DFT results

Sn on In's site near the interface of amorphous HfO2 on amorphous In3GaZn2O8, 1.8 Å into the amorphous In3GaZn2O8 from interface 2, at a site bonded to 6 O; TASK (remark: one site in one model; shallow levels aren't counted); stable charge across the gap of amorphous In3GaZn2O8 1 e